Calculations on Rh thermal ALD process CpRh(CO)2/O3 on Rh(211) (doses: 10 Pa for 2 s then 100 Pa for 10 s, with 5 s purges) with a mean-field microkinetic model on RPBE//rev-vdW-DF2 (worse than guessing on published processes) (remark: this model missed its lab check; every site acts as a step edge in the model; the precursor already loosens a ligand as it lands; the model has no sink for the precursor's carbon, so any that stays limits growth; no sign that the precursor is stable; crowding rests on a rough rule; saturation is unsure, as dense layers rebuild the surface; near this end, the outcome rests on a by-product's vapour pressure, which is very unsure) yield a highest temperature of the ALD window (scanned from 50 to 400 °C) of 400 °C. With a mean-field microkinetic model on rev-vdW-DF2 (worse than guessing on published processes), we obtain for thermal ALD of Ir on Ir(100) from Ir(CH2CHCHCH2)Cp, then H2 (doses: 10 Pa for 2 s then 100 Pa for 10 s, with 5 s purges) (remark: this model missed its lab check; the model has no sink for the precursor's carbon, so any that stays limits growth; no sign that the precursor is stable; the precursor may go on decomposing, so the real window may end far lower; the film may be impure) a highest temperature of the ALD window (scanned from 50 to 400 °C) of 400 °C. With a mean-field microkinetic model on r²SCAN+rVV10//rev-vdW-DF2 (worse than guessing on published processes), we obtain for thermal ALD of Ni on Ni(111) with an Ni(dmap)2 half-cycle followed by a N2O half-cycle (doses: 10 Pa for 2 s then 100 Pa for 10 s, with 5 s purges, dmap: 1-dimethylamino-2-propoxide) (remark: this model missed its lab check; the model has no sink for the precursor's carbon, so any that stays limits growth; no sign that the precursor is stable) a highest temperature of the ALD window (scanned from 50 to 400 °C) of 400 °C.